DFT results

H2CdO2, neutral O vacancy in a sheet, pure-element reservoirs, 35-atom supercell by MACE-MPA-0 (machine-learned potential) -> formation energy 3.6 eV
Ti3AlC in Pm-3m, neutral C vacancy, pure-element reservoirs, 40-atom supercell by r²SCAN -> formation energy 2.5 eV